DFT results

With r²SCAN+rVV10, we obtain for RbSn2As2 in #12 a formation energy of -0.36 eV/atom.
With r²SCANh, we obtain for Fe6AlMoP8Se8 in #1 a formation energy of -0.25 eV/atom.
With r²SCAN+rVV10, we obtain for Sr2AgAsI2 in #194 a formation energy of -1.41 eV/atom.
With DFT-r2SCAN, we obtain for Na2ThMoO6 in #36 a formation energy of -2.68 eV/atom.